Calculated properties

Al₂Ga₃InN₆ [P3m1, #156], -0.75% isotropic strain within the (0001) plane; PBEsol; hole mass (harmonic mean over directions): 0.697 m_e; energy relative to the unstrained cell: 1.694 meV/atom; mean in-plane stress, positive in tension: -2.968 GPa
Cd₄Te₃Se [P4̄3m, #215]; LDA; energy of formation: -0.40 eV/atom